Calculated properties

According to r²SCAN, a Zn atom (bonded to 4 O; 3.47 Å from the defect) at an O vacancy holding two H (charge 0; as two H on metals; the missing O was bonded to 2 In, 1 Ga and 1 Zn; nearest metals Zn at 2.0 Å, Ga at 2.4 Å, In at 2.5 Å, In at 2.5 Å and Ga at 3.3 Å) in InGaZnO4 (amorphous, low density, 4.75 g/cm³) (remark: not checked against measurements; a learned potential made the glass; with the core hole its sign may differ) has an initial-state Zn 1s binding-energy shift (relative to its element's mean in the defect-free film) of -0.34 eV and an initial-state Zn 1s binding-energy shift (relative to the same atom without the defect) of 0.01 eV.